When (2,4-dimethylpentadienyl)(ethylcyclopentadienyl)ruthenium adsorbed on a full inhibitor layer of butylphosphonic acid (bound by BuPO3H2 + OH* → PC4H10O3* + H2O; 0.7 per nm²) on amorphous SiO2 with a methylated surface, used as a model of SiOCH, having 2.8 Si-CH3 and 1.4 OH per square nanometer (1.45 nm² supercell) is calculated with r2SCAN+rVV10 (remark: not checked against measurements; one patch of a glass that a learned potential made; the slab may have a lower form), the energy change on adsorption of the intact molecule (negative if bound) is -0.86 eV.

We ran optB88-vdW//r2SCAN+rVV10 on tricarbonyl(trimethylenemethane)ruthenium adsorbed on a full inhibitor layer of benzotriazole (bound by benzotriazole → C6H4N3* + ½ H2; 4.7 per nm²), less one molecule per cell, on clean copper (111) surface (1.48 nm² supercell) (remark: not checked against measurements) and found that its energy change on adsorption of the intact molecule (negative if bound) is -0.74 eV.

We ran r2SCAN+rVV10 on Mo(CO)6 adsorbed on amorphous Si3N4 bearing 4.3 fluorine atoms and 4.3 NH groups per square nanometer (1.16 nm² supercell) (remark: not checked against measurements; one patch of a glass that a learned potential made; the slab has a lower form) and found that its energy change on adsorption of the intact molecule (negative if bound) is -0.60 eV.

When bis(ethylcyclopentadienyl)ruthenium adsorbed on a full inhibitor layer of 1,3-dimethylimidazol-2-ylidene (bound by IMe → C5H7N2* + ½ H2; 3.8 per nm²), less one molecule per cell, on clean ruthenium (0001) surface (1.57 nm² supercell) is calculated with r2SCAN+rVV10 (remark: not checked against measurements), the energy change on adsorption of the intact molecule (negative if bound) is -1.02 eV.

We ran RPBE//r2SCAN+rVV10 on H2O adsorbed on a full inhibitor layer of 3-hexyne (bound by hexyne → C6H9* + ½ H2; 3.3 per nm²) on clean molybdenum (110) surface (1.54 nm² supercell) (remark: r2SCAN+rVV10 missed its lab check on layers' densities and losses) and found that its energy change on adsorption of the intact molecule (negative if bound) is 0.20 eV.

We ran rev-vdW-DF2//r2SCAN+rVV10 on phenol adsorbed on clean TiN(100) (1.16 nm² supercell) (remark: not checked against measurements) and found that its energy change on adsorption of the intact molecule (negative if bound) is -0.92 eV.

We ran rev-vdW-DF2//r2SCAN+rVV10 on tetrakis(dimethylamido)molybdenum adsorbed on clean tungsten (110) surface (1.13 nm² supercell) (remark: this method missed its lab check on desorption; a lower, reacted state exists; the adsorbed molecule has a nearly broken bond) and found that its energy change on adsorption of the intact molecule (negative if bound) is -4.29 eV.

We ran r2SCAN+rVV10 on H2O adsorbed on a full inhibitor layer of aniline (bound by aniline → C6H6N* + ½ H2; 2.0 per nm²) on clean cobalt (0001) surface (1.47 nm² supercell) (remark: this method missed its lab check on layers' densities and losses; includes a rearrangement of the surface) and found that its energy change on adsorption of the intact molecule (negative if bound) is -0.82 eV.

When MoCl5 adsorbed on a full inhibitor layer of butylsilane (bound by SiH3(nBu) + H* → SiC4H11* + H2; 2.7 per nm²) on a-Al2O3 with a surface OH coverage of 7.2 per nm² (1.11 nm² supercell) is calculated with optB88-vdW//r2SCAN+rVV10 (remark: not checked against measurements; one patch of a glass that a learned potential made; the slab has a lower form), the energy change on adsorption of the intact molecule (negative if bound) is -1.15 eV.